DFT results

Q: What does r²SCAN give for a Ga atom (neighbours O at 1.82, 1.90, 1.93 and 2.16 Å; H at 1.79 Å; nearest metal Zn at 2.99 Å; 1.79 Å from the defect) at an O vacancy holding one H (charge +1; as H on metal; the missing O was bonded to 1 In, 2 Ga and 1 Zn; nearest metals Ga at 1.9 Å, Zn at 2.1 Å, In at 2.3 Å, Ga at 2.5 Å and Ga at 2.9 Å) in InGaZnO₄ in the amorphous state (remark: such values missed their lab check; a learned potential made the glass)?
A: The nuclear quadrupole coupling constant C_Q of ⁷¹Ga is 20.3 MHz and the EFG tensor asymmetry is 0.70.